First-principles data

r2SCAN+SOC predicts that the (101) surface of Ir2PdGa3 in P4/mmm (5.6 Å film) (remark: doubtful: it includes the strain energy of another functional's geometry) has a specific surface energy of 1.71 J/m².
DFT-LDA predicts that the (100) face of Al2BaS4 in #97 (11.5 Å slab) (remark: doubtful: it includes the strain energy of another functional's geometry) has a specific surface energy of 0.34 J/m².
hybrid DFT (HSE06) predicts that the (110) face of CaGa3Ru2 in #63 (6.0 Å slab) (remark: doubtful: it includes the strain energy of another functional's geometry) has a specific surface energy of 1.41 J/m².
DFT (PBEsol) gives the (110) face of Ge3Ni2O8 in #12 (14.6 Å slab) a specific surface energy of 1.22 J/m².
hybrid DFT (HSE06) gives the (100) face of BaLi2SiTe4 in #121 (7.5 Å slab) a specific surface energy of 0.26 J/m².
PET-OMat-S (machine-learned potential) predicts that the (10-10) face of HoNaS2 in #166 (4.5 Å slab) (remark: not the ground state) has a specific surface energy of 0.75 J/m².
PET-MAD-S 1.6 (machine-learned potential) gives the (110) face of LiNaSe2Zn in #12 (3.8 Å slab) a specific surface energy of 0.36 J/m².
MACE-MPA-0 (machine-learned potential) predicts that the (11-20) face of CF2Ho2 in #164 (7.2 Å slab) has a specific surface energy of 1.20 J/m².
hybrid DFT (HSE06) gives the (101) surface of Fe5Ir in P4/mmm (10.7 Å film) (remark: doubtful: it includes the strain energy of another functional's geometry) a specific surface energy of 2.23 J/m².
DFT-LDA predicts that the (100) face of Al5AsNP3 in #44 (7.5 Å slab) (remark: doubtful: it includes the strain energy of another functional's geometry) has a specific surface energy of 1.03 J/m².
hybrid DFT (HSE06) predicts that the (100) surface of TaW2Mo8 in C2/m (11.2 Å film) (remark: doubtful: it includes the strain energy of another functional's geometry) has a specific surface energy of 3.89 J/m².
r2SCAN+SOC gives the (10-10) face of N2ScZr in #166 (9.2 Å slab) (remark: doubtful: it includes the strain energy of another functional's geometry) a specific surface energy of 3.02 J/m².
rMS-RPBEl gives the (100) face of Mo2NiRh in #139 (3.7 Å slab) (remark: doubtful: it includes the strain energy of another functional's geometry) a specific surface energy of 2.61 J/m².
DFT (PBEsol) gives the (101) face of KP2Rh2 in #139 (7.4 Å slab) a specific surface energy of 1.14 J/m².
BEEF-vdW predicts that the (101) face of Ag3Te2 in #113 (8.3 Å slab) (remark: doubtful: it includes the strain energy of another functional's geometry) has a specific surface energy of 0.20 J/m².
DFT (PBEsol) gives the (010) surface of Sc3CoCu2 in Cmmm (20.2 Å film) a specific surface energy of 1.37 J/m².